Calculated properties

| crystal | system | theory | remark | result |
|---|---|---|---|---|
| the reaction Mo(PF2)2(PF3)* → Mo(PF2)(PF3)* + PF2* on Mo(110) | - | harmonic transition-state theory on optB88-vdW//rev-vdW-DF2 | the same calculation in rev-vdW-DF2 missed its lab check on barriers; a ligand is bound by another atom than usual; further bonds break past the saddle | log10 of the forward rate constant in s⁻¹ (200 °C) 6.1; log10 of the forward rate constant in s⁻¹ (300 °C) 7.3; log10 of the forward rate constant in s⁻¹ (400 °C) 8.1 |
| CH₃N(CH₃)CH₂CN(CH₃)CH₃* + O* -> CH₃N(CH₂)CH₂CN(CH₃)CH₃* + OH* on Ni (111) | - | harmonic transition-state theory on rev-vdW-DF2 | this method missed its lab check on barriers; close to its periodic image, so may depend on the cell's size | log10 of the forward rate constant in s⁻¹ (200 °C, per site at unit coverages) -0.2; log10 of the forward rate constant in s⁻¹ (300 °C, per site at unit coverages) 2.1; log10 of the forward rate constant in s⁻¹ (400 °C, per site at unit coverages) 3.7; log10 of the backward rate constant in s⁻¹ (300 °C, per site at unit coverages) 2.6 |
| bond cleavage in adsorbed SiClI₂ yielding SiClI* + I* on the Mo/Si termination of tetragonal MoSi₂(110) | - | harmonic transition-state theory on r2SCAN+rVV10//rev-vdW-DF2 | the same calculation in rev-vdW-DF2 missed its lab check on barriers; further bonds break past the saddle | log10 of the forward rate constant in s⁻¹ (200 °C) 10.8; log10 of the forward rate constant in s⁻¹ (300 °C) 11.1; log10 of the forward rate constant in s⁻¹ (400 °C) 11.3; log10 of the backward rate constant in s⁻¹ (300 °C, per site at unit coverages) 12.4 |
| H-transfer step from adsorbed CH₃C(CH)CHC(CH)CH₃ to the Ru(101̄5) surface, CH₃C(CH)CHC(CH)CH₃* → CH₃C(C)CHC(CH)CH₃* + H* | - | harmonic transition-state theory on optB88-vdW//rev-vdW-DF2 | the same calculation in rev-vdW-DF2 missed its lab check on barriers | log10 of the forward rate constant in s⁻¹ (200 °C) 10.5; log10 of the forward rate constant in s⁻¹ (300 °C) 11.0; log10 of the forward rate constant in s⁻¹ (400 °C) 11.4; log10 of the backward rate constant in s⁻¹ (300 °C, per site at unit coverages) 4.8 |
| reaction Ti(CH3CH(CH3)O)* → Ti(CH3C(CH3)O)* + H* on Si-terminated C54-TiSi2(111) | - | harmonic transition-state theory on RPBE//rev-vdW-DF2 | the barrier may be too low, as DFT didn't follow the whole path; the saddle is mainly another motion than the bond's breaking | log10 of the forward rate constant in s⁻¹ (200 °C) 0.1; log10 of the forward rate constant in s⁻¹ (300 °C) 2.4; log10 of the forward rate constant in s⁻¹ (400 °C) 4.0; log10 of the backward rate constant in s⁻¹ (300 °C, per site at unit coverages) 9.4 |
| reaction TiCpCl3* → TiCpCl2* + Cl* on Si-terminated TiSi(210) (axes b < c < a) | - | harmonic transition-state theory on r2SCAN+rVV10//rev-vdW-DF2 | the same calculation in rev-vdW-DF2 missed its lab check on barriers | log10 of the forward rate constant in s⁻¹ (200 °C) 11.5; log10 of the forward rate constant in s⁻¹ (300 °C) 11.7; log10 of the forward rate constant in s⁻¹ (400 °C) 11.8; log10 of the backward rate constant in s⁻¹ (300 °C, per site at unit coverages) 6.9; log10 of the reaction probability per collision from the gas (300 °C) 0.0 |
| elementary step cyclo[C(CHC)CCHCHCH]* → cyclo[C(CHC)CCCHCH]* + H* on the Rh(211) surface | - | harmonic transition-state theory on rev-vdW-DF2 | this method missed its lab check on barriers | log10 of the forward rate constant in s⁻¹ (200 °C) 7.3; log10 of the forward rate constant in s⁻¹ (300 °C) 8.3; log10 of the forward rate constant in s⁻¹ (400 °C) 9.1; log10 of the backward rate constant in s⁻¹ (300 °C, per site at unit coverages) 8.0 |
| the reaction CH2CH* → CH2* + CH* on Ir(111) | - | harmonic transition-state theory on r2SCAN+rVV10//rev-vdW-DF2 | the same calculation in rev-vdW-DF2 missed its lab check on barriers | log10 of the forward rate constant in s⁻¹ (200 °C) 1.9; log10 of the forward rate constant in s⁻¹ (300 °C) 3.9; log10 of the forward rate constant in s⁻¹ (400 °C) 5.4; log10 of the backward rate constant in s⁻¹ (300 °C, per site at unit coverages) 0.1 |
| the reaction Al(C2H5)2(acac)* → Al(C2H5)(acac)* + C2H5* on Al/Ir-terminated IrAl(110) | acac: acetylacetonate | harmonic transition-state theory on rev-vdW-DF2 | this method missed its lab check on barriers; a bond is so stretched that an adsorbate may be little more than its pieces | log10 of the forward rate constant in s⁻¹ (200 °C) 10.4; log10 of the forward rate constant in s⁻¹ (300 °C) 10.9; log10 of the forward rate constant in s⁻¹ (400 °C) 11.3 |
| reaction Cu(acac)2* → Cu(CH3C(O)CHC(CH2)O)(acac)* + H* on Al-terminated θ-CuAl2(001) precovered with 2.7 CH3CH(CH2)CH3 per nm² | 1.83 nm² cell, acac: acetylacetonate | harmonic transition-state theory on RPBE//rev-vdW-DF2 | the surface itself rearranges; it may split as it lands; the search may have missed a lower arrangement of the layer; may be too fast, as any rise to the separated fragments isn't counted | log10 of the forward rate constant in s⁻¹ (200 °C) 1.3; log10 of the forward rate constant in s⁻¹ (300 °C) 3.2; log10 of the forward rate constant in s⁻¹ (400 °C) 4.5 |
| RhCl(PF₃)₂(a) + SiH₃(a) → Rh(PF₃)₂(a) + SiH₃Cl(a) step at the silicon-terminated (011) plane of the MnP-type phase of RhSi (indexed with b < a < c) | - | harmonic transition-state theory on optB88-vdW//rev-vdW-DF2 | the same calculation in rev-vdW-DF2 missed its lab check on barriers | log10 of the forward rate constant in s⁻¹ (200 °C, per site at unit coverages) 3.8; log10 of the forward rate constant in s⁻¹ (300 °C, per site at unit coverages) 5.4; log10 of the forward rate constant in s⁻¹ (400 °C, per site at unit coverages) 6.5; log10 of the backward rate constant in s⁻¹ (300 °C, per site at unit coverages) 10.0 |
| the reaction Al(CH3CH(CH2)CH3)(N(CH3)2)* → Al(CH3CH(CH2)CH3)* + N(CH3)2* on Al-terminated γ-TiAl(110) | - | harmonic transition-state theory on RPBE//rev-vdW-DF2 | - | log10 of the forward rate constant in s⁻¹ (200 °C) 6.8; log10 of the forward rate constant in s⁻¹ (300 °C) 8.0; log10 of the forward rate constant in s⁻¹ (400 °C) 8.8; log10 of the backward rate constant in s⁻¹ (300 °C, per site at unit coverages) 9.3 |
| H-transfer step from adsorbed CH₃CH(CH₃)OH to the W(110) surface, CH₃CH(CH₃)OH* → CH₃CH(CH₃)O* + H* | - | harmonic transition-state theory on RPBE//rev-vdW-DF2 | - | log10 of the forward rate constant in s⁻¹ (200 °C) 9.4; log10 of the forward rate constant in s⁻¹ (300 °C) 10.0; log10 of the forward rate constant in s⁻¹ (400 °C) 10.4; log10 of the backward rate constant in s⁻¹ (300 °C, per site at unit coverages) -0.7; log10 of the reaction probability per collision from the gas (300 °C) -4.8 |
| dissociation of adsorbed Ni(CO) into adsorbed Ni and adsorbed CO on the mixed Al/Ni-terminated NiAl(110) surface | - | harmonic transition-state theory on r2SCAN+rVV10//rev-vdW-DF2 | the same calculation in rev-vdW-DF2 missed its lab check on barriers | log10 of the forward rate constant in s⁻¹ (200 °C) 5.4; log10 of the forward rate constant in s⁻¹ (300 °C) 6.6; log10 of the forward rate constant in s⁻¹ (400 °C) 7.4; log10 of the backward rate constant in s⁻¹ (300 °C, per site at unit coverages) 10.7 |
| the reaction SiCl3I* → SiCl2I* + Cl* on Co/Si-terminated CoSi(100) | - | harmonic transition-state theory on r2SCAN+rVV10//rev-vdW-DF2 | the same calculation in rev-vdW-DF2 missed its lab check on barriers; DFT didn't follow the whole path; the slab's lower magnetic state isn't used | log10 of the forward rate constant in s⁻¹ (200 °C) 9.8; log10 of the forward rate constant in s⁻¹ (300 °C) 10.2; log10 of the forward rate constant in s⁻¹ (400 °C) 10.6; log10 of the backward rate constant in s⁻¹ (300 °C, per site at unit coverages) -2.4; log10 of the reaction probability per collision from the gas (300 °C) 0.0 |
| reaction Ni(CH2CHCH2)(Cp)* → Ni(CH2CHCH)(Cp)* + H* on Ni/Si-terminated NiSi(111) precovered with 2.6 Si per nm² | 1.16 nm² cell | harmonic transition-state theory on rev-vdW-DF2 | this method missed its lab check on clean surfaces' barriers; may be too fast, as any rise to the separated fragments isn't counted | log10 of the forward rate constant in s⁻¹ (200 °C) 3.9; log10 of the forward rate constant in s⁻¹ (300 °C) 5.5; log10 of the forward rate constant in s⁻¹ (400 °C) 6.7; log10 of the reaction probability per collision from the gas (300 °C) 0.0 |